- h-boron nitride, O–H defect pair (O_N–Hᵢ), at the measured lattice, charge +1, spin 1/2, about Cs symmetry, nucleus: B with 3 N at 1.44 to 1.46 Å, 2.98 Å from the atom with the most spin, mean of 2 alike: r²SCAN on HSE06 geometries (remark: in a test radical the isotropic part was over 25% off the all-electron value) isotropic ¹¹B hyperfine coupling constant -5.38 MHz, axial part b of the boron-11 hyperfine tensor (where A∥ = a + 2b) 0.86 MHz